Calculated properties

Within rev-vdW-DF2, CaSbS3 (R-3) is found to have an energy of formation of -0.92 eV/atom.
Hf2OBr5 (I4/mmm) was studied in WC, where its energy of formation equals -1.83 eV/atom.
Within r²SCAN+D3(BJ)-ATM, Cu2AlInO4 (R-3m) is found to have an energy of formation of -1.71 eV/atom.
Within r²SCAN+rVV10, C6H10Cl4N4Pd (P-1) is found to have an energy of formation of -0.28 eV/atom.